Calculated properties

reaction Zr(N(CH3)2)3Cp(g) + 2 [Al(N(CH3)2)3]2(g) → ZrAl3(s) + AlCp(g) + 15 CH3NCH2(g) + 15/2 H2(g) by r2SCAN+rVV10//rev-vdW-DF2 (remark: this method missed its lab check, putting depositions too far uphill) => electronic energy change of the reaction, ΔE 28.87 eV, ΔrG at 200 °C, pi = 1 bar for every gas 10.99 eV, ΔrG at 300 °C, pi = 1 bar for every gas 7.85 eV, ΔrG at 400 °C, pi = 1 bar for every gas 4.70 eV
the reaction 5 Ti(N(CH3)2)4(g) + 3 SiH3CH3(g) → Ti5Si3(s) + 20 CH3NCH2(g) + 13 H2(g) + 3 CH4(g) by r2SCAN+rVV10//rev-vdW-DF2 (remark: this method missed its lab check, putting depositions too far uphill) => electronic energy change of the reaction, ΔE 28.44 eV, ΔrG at 200 °C, pi = 1 bar for every gas 6.90 eV, ΔrG at 300 °C, pi = 1 bar for every gas 3.10 eV, ΔrG at 400 °C, pi = 1 bar for every gas -0.72 eV
reaction Zn(C2H5)2(g) + 1/2 [NiCl2]2(g) → Ni(s) + ZnCl2(g) + C2H4(g) + C2H6(g) by r2SCAN+rVV10//rev-vdW-DF2 (remark: this method missed its lab check, putting depositions too far uphill) => electronic energy change of the reaction, ΔE -2.05 eV, ΔrG at 200 °C, pi = 1 bar for every gas -2.81 eV, ΔrG at 300 °C, pi = 1 bar for every gas -2.96 eV, ΔrG at 400 °C, pi = 1 bar for every gas -3.10 eV
reaction Cu(hfac)(vtms)(g) + 1/2 CH3CH(CH3)OH(g) → Cu(s) + Hhfac(g) + vtms(g) + 1/2 CH3C(CH3)O(g), Hhfac: hexafluoroacetylacetone (enol), hfac: hexafluoroacetylacetonate, vtms: vinyltrimethylsilane, SiC5H12 by RPBE//rev-vdW-DF2 (remark: this method missed its lab check, putting depositions too far uphill) => electronic energy change of the reaction, ΔE 0.18 eV, ΔrG at 200 °C, pi = 1 bar for every gas -0.80 eV, ΔrG at 300 °C, pi = 1 bar for every gas -0.99 eV, ΔrG at 400 °C, pi = 1 bar for every gas -1.17 eV
reaction Ti(N(CH3)2)3Cp(g) + 2 SiHCl3(g) + 8 H2(g) → TiSi2(s) + 3 HCN(g) + 8 CH4(g) + 6 HCl(g) by rev-vdW-DF2 (remark: this method missed its lab check, putting depositions too far uphill) => electronic energy change of the reaction, ΔE 3.03 eV, ΔrG at 200 °C, pi = 1 bar for every gas -1.28 eV, ΔrG at 300 °C, pi = 1 bar for every gas -2.25 eV, ΔrG at 400 °C, pi = 1 bar for every gas -3.18 eV
the reaction 31/5 Ti5Si3(s) + Si3H8(g) → 27/5 Ti5Si4(s) + 4 TiH2(s) by optB88-vdW//rev-vdW-DF2 (remark: not checked against measurements) => electronic energy change of the reaction, ΔE -7.31 eV, ΔrG at 200 °C, pi = 1 bar for every gas -5.55 eV, ΔrG at 300 °C, pi = 1 bar for every gas -5.21 eV, ΔrG at 400 °C, pi = 1 bar for every gas -4.86 eV
the reaction ZrCl4(g) + 6 Al(CH3)3(g) → ZrAl2(s) + 4 Al(CH3)2Cl(g) + 10 CH3(g) by optB88-vdW//rev-vdW-DF2 (remark: this method missed its lab check, putting depositions too far uphill) => electronic energy change of the reaction, ΔE 17.07 eV, ΔrG at 200 °C, pi = 1 bar for every gas 11.81 eV, ΔrG at 300 °C, pi = 1 bar for every gas 10.88 eV, ΔrG at 400 °C, pi = 1 bar for every gas 9.96 eV
reaction Ir(hfac)(CO)2(g) + HCOOH(g) → Ir(s) + 2 CF3CHO(g) + 4 CO(g) + 1/2 H2(g), hfac: hexafluoroacetylacetonate by r2SCAN+rVV10//rev-vdW-DF2 (remark: this method missed its lab check, putting depositions too far uphill) => electronic energy change of the reaction, ΔE 4.85 eV, ΔrG at 200 °C, pi = 1 bar for every gas 0.90 eV, ΔrG at 300 °C, pi = 1 bar for every gas 0.18 eV, ΔrG at 400 °C, pi = 1 bar for every gas -0.54 eV
reaction Ni(CH2CHCH2)2(g) + SiH2I2(g) → NiSi(s) + 3 C2H2(g) + 3 H2(g) + I2(g) by RPBE//rev-vdW-DF2 (remark: this method missed its lab check, putting depositions too far uphill) => electronic energy change of the reaction, ΔE 6.21 eV, ΔrG at 200 °C, pi = 1 bar for every gas 2.38 eV, ΔrG at 300 °C, pi = 1 bar for every gas 1.72 eV, ΔrG at 400 °C, pi = 1 bar for every gas 1.04 eV
reaction RuCp2(g) + 45/4 O2(g) → Ru(s) + 10 CO2(g) + 5/2 H2(g) + 5/2 H2O(g) by rev-vdW-DF2 (remark: this method missed its lab check, putting depositions too far uphill) => electronic energy change of the reaction, ΔE -46.68 eV, ΔrG at 200 °C, pi = 1 bar for every gas -48.23 eV, ΔrG at 300 °C, pi = 1 bar for every gas -48.53 eV, ΔrG at 400 °C, pi = 1 bar for every gas -48.85 eV
reaction NiCp(NO)(g) + 2 SiH3N(CH3)2(g) → NiSi2(s) + 3/5 CpH(g) + C2H2(g) + 3 HCN(g) + CO(g) + 36/5 H2(g) by RPBE//rev-vdW-DF2 (remark: this method missed its lab check, putting depositions too far uphill) => electronic energy change of the reaction, ΔE 5.94 eV, ΔrG at 200 °C, pi = 1 bar for every gas -1.62 eV, ΔrG at 300 °C, pi = 1 bar for every gas -2.91 eV, ΔrG at 400 °C, pi = 1 bar for every gas -4.22 eV
the reaction Pt(CH3)2(cod)(g) + 5/2 chd(g) → Pt(s) + 7/2 C6H6(g) + C2H4(g) + C2H2(g) + 11/2 H2(g), chd: 1,3-cyclohexadiene, cod: 1,5-cyclooctadiene by r2SCAN+rVV10//rev-vdW-DF2 (remark: this method missed its lab check, putting depositions too far uphill) => electronic energy change of the reaction, ΔE 3.44 eV, ΔrG at 200 °C, pi = 1 bar for every gas -2.55 eV, ΔrG at 300 °C, pi = 1 bar for every gas -3.54 eV, ΔrG at 400 °C, pi = 1 bar for every gas -4.54 eV
reaction Cu(hfac)2(g) + [Al(N(CH3)2)3]2(g) + 13/2 H2(g) → CuAl(s) + Al(N(CH3)2)2(hfac)(g) + 4 CH3NCH2(g) + CH3CCH(g) + C2H4(g) + 2 H2O(g) + 6 HF(g), hfac: hexafluoroacetylacetonate by optB88-vdW//rev-vdW-DF2 (remark: this method missed its lab check, putting depositions too far uphill) => electronic energy change of the reaction, ΔE 2.26 eV, ΔrG at 200 °C, pi = 1 bar for every gas -3.46 eV, ΔrG at 300 °C, pi = 1 bar for every gas -4.72 eV, ΔrG at 400 °C, pi = 1 bar for every gas -5.96 eV
reaction 5 Ni2Al3(s) + Ni(iPr-amd)2(g) → 11 NiAl(s) + 4 AlN(s) + 15/2 C(s) + 17/2 CH4(g), iPr-amd: N,N'-diisopropylacetamidinate by optB88-vdW//rev-vdW-DF2 (remark: this method missed its lab check, putting depositions too far uphill) => electronic energy change of the reaction, ΔE -15.92 eV, ΔrG at 200 °C, pi = 1 bar for every gas -21.22 eV, ΔrG at 300 °C, pi = 1 bar for every gas -22.16 eV, ΔrG at 400 °C, pi = 1 bar for every gas -23.06 eV
reaction Ti(N(CH3)2)3Cp(g) + SiH3N(CH3)2(g) → TiSi(s) + HN(CH3)2(g) + 3 CH3NCH2(g) + 5/2 C2H4(g) by r2SCAN+rVV10//rev-vdW-DF2 (remark: this method missed its lab check, putting depositions too far uphill) => electronic energy change of the reaction, ΔE 4.77 eV, ΔrG at 200 °C, pi = 1 bar for every gas 1.20 eV, ΔrG at 300 °C, pi = 1 bar for every gas 0.50 eV, ΔrG at 400 °C, pi = 1 bar for every gas -0.20 eV
the reaction ScCp2Cl(g) + SiH3CH3(g) → ScSi(s) + 29/14 CpH(g) + 9/14 CH4(g) + HCl(g) by rev-vdW-DF2 (remark: this method missed its lab check, putting depositions too far uphill) => electronic energy change of the reaction, ΔE 2.60 eV, ΔrG at 200 °C, pi = 1 bar for every gas 1.57 eV, ΔrG at 300 °C, pi = 1 bar for every gas 1.35 eV, ΔrG at 400 °C, pi = 1 bar for every gas 1.14 eV